PBEsol gives ordered CoAgSi1.5Ge0.5 (Pm, No. 6) a mean distance from Si to its 2 nearest neighbours of 2.273 Å and a mean distance from Ge to its 2 nearest neighbours of 2.346 Å.
r2SCAN gives GePbSi2C3Sn (Pm) a mean distance from Si to its 2 nearest neighbours of 1.946 Å and a mean distance from Pb to its 2 nearest neighbours of 2.274 Å.